Calculations on tungsten oxytribromide (C2/m) (uniaxially strained by -2% along [100]) with rVV10 yield a volume of 25 Å^3/atom. With hybrid DFT (HSE06), we obtain for Hf₂ZrVN₄ (Pmmm) (with the lattice vectors of Hf₂ZrTiN₄) a maximum local spin moment of 2.256 Bohr magnetons.